{"formula": "Cd2ZnTe3", "sg": "Cc", "xc": "G0W0 with spin-orbit coupling", "theoretical band gap [eV]": 1.74}
{"formula": "Lu12OsTa3O28", "sg": "C2", "xc": "HSE06 hybrid DFT", "theoretical band gap [eV]": 2.73}
{"formula": "CsTaS3", "sg": "P63mc", "xc": "r2SCAN meta-GGA", "theoretical band gap [eV]": 0.67}
{"formula": "GaNb3O9", "sg": "Pmc21", "xc": "DD-r²SCANH with spin-orbit coupling", "theoretical band gap [eV]": 4.67}
{"formula": "Ca12Al14O33 (C12A7)", "sg": "I-4", "xc": "HSE06 hybrid DFT", "theoretical band gap [eV]": 3.17, "experimental value": "Ca12Al14O33 (C12A7, I-43d): band gap = 7.0 eV"}
{"formula": "DyTaC2", "sg": "R-3m", "xc": "r2SCAN meta-GGA", "remark": "4f levels left out", "theoretical band gap [eV]": 0.00}
{"formula": "ZrSiO4", "sg": "I41/amd", "xc": "DD-RSH-CAM with spin-orbit coupling", "theoretical band gap [eV]": 8.08, "experimental value": "band gap = 6.5 eV (body-centred tetragonal, approximate experimental value)"}
{"formula": "La3NS3", "sg": "Pnma", "xc": "HSE06 hybrid DFT", "theoretical band gap [eV]": 2.10}
{"formula": "Hg2CdSe3", "sg": "Cc", "xc": "HSE06 hybrid DFT", "theoretical band gap [eV]": 0.37}
{"formula": "BiCuO2", "sg": "P21/m", "xc": "HSE06 hybrid DFT", "theoretical band gap [eV]": 1.82}
{"formula": "Pb3Ti2O7", "sg": "Cmc21", "xc": "HSE06 hybrid DFT", "theoretical band gap [eV]": 3.45}
{"formula": "RbSr2Nb3O10", "sg": "P4/mbm", "xc": "DD-RSH-CAM with spin-orbit coupling", "theoretical band gap [eV]": 4.64}
{"formula": "CaPtAl2", "sg": "Cmcm", "xc": "r2SCAN meta-GGA", "theoretical band gap [eV]": 0.00}
{"formula": "AgInTeSe", "sg": "I212121", "xc": "r²SCAN+rVV10", "theoretical band gap [eV]": 0.43}
{"formula": "PaTaO5", "sg": "C2/c", "xc": "an optimally tuned hybrid with spin-orbit coupling", "theoretical band gap [eV]": 4.88}
{"formula": "Zn2TeO5", "sg": "C2/c", "xc": "HSE06+D3", "theoretical band gap [eV]": 3.37}
{"formula": "La24BiGa7O48", "sg": "Cm", "xc": "r²SCANh", "theoretical band gap [eV]": 3.70}
{"formula": "luzonite Ga3AlAs4", "xc": "r²SCAN+rVV10", "theoretical band gap [eV]": 1.32, "experimental value": "Ga0.75Al0.25As (alloy, F-43m): band gap = 1.81 eV (film, 300 K, direct, reflectivity)"}
{"formula": "Sr5Bi3O", "sg": "I4/mcm", "xc": "r²SCAN+rVV10", "theoretical band gap [eV]": 0.10}
{"formula": "Al2SbP", "sg": "P-4m2", "xc": "HSE06 hybrid DFT", "theoretical band gap [eV]": 1.24}
{"formula": "Gd2HgO4", "sg": "P-3m1", "xc": "HSE06 hybrid DFT", "theoretical band gap [eV]": 3.68}
{"formula": "Cd5Se4S", "sg": "R3m", "xc": "r²SCAN+rVV10", "theoretical band gap [eV]": 1.03}
{"formula": "InSbTe3", "sg": "R3m", "xc": "HSE06+D3", "theoretical band gap [eV]": 0.07}
{"formula": "KGaTe2", "sg": "I-42d", "xc": "HSE06 hybrid DFT", "theoretical band gap [eV]": 2.13}